DFT-HSE06 run on Fe2BP3O12 (P6_3/m), r2SCAN+U relaxed structure finished: computed least direct gap = 4.15 eV
G₀W₀@HSE06 run on RbPSe6 (Pca2_1), structure relaxed with r2SCAN+rVV10 finished: computed least direct gap = 3.20 eV